DFT results

La2YMn4Sn4 (space group Immm), under an applied pressure of 6 GPa | v2-sregTM (remark: not the ground state) | calculated E_gap: 0.00 eV
Y3AlO6 (space group R3), under an applied pressure of 6 GPa | PBEsol | a-axis length: 5.480 angstrom | length of lattice vector c: 13.83 angstrom | density ρ: 5.397 g/cm³ | nearest-neighbor distance averaged over all atoms: 2.003 angstrom | distance from aluminum to the closest atom in its first coordination shell: 1.910 angstrom | longest center-to-vertex distance in the Al coordination polyhedron: 1.948 angstrom
BeZn4Te5 (space group I-4), keeping the BeCd4Te5 lattice | PBEsol | K0: 23 GPa
zinc blende AlN, strained +1.5% in shear between [110] and [001] | HSE06 | calculated E_gap: 4.51 eV [expt.: unstrained AlN (zincblende, F-43m): band gap 5.4 eV (indirect)]
C17H15PO4 (space group P1) | r2SCAN+D3(BJ)-ATM (remark: doubtful: the cell isn't fully relaxed) | electron effective mass m*: 3.34 mₑ
BaHfAs2O8 (space group C2/m) | MACE-MPA-0 (machine-learned potential) | V/N: 16.7 Å³/atom
VPt3 (space group I4/mmm), keeping the VRu3 lattice | r2SCAN | nearest-neighbor distance averaged over all atoms: 2.660 angstrom | ⟨dNN⟩ (Pt site, 12-fold coordination): 2.674 angstrom
C6H21BN3P (space group Cc) | optPBE-vdW | enthalpy of formation: -0.16 eV/atom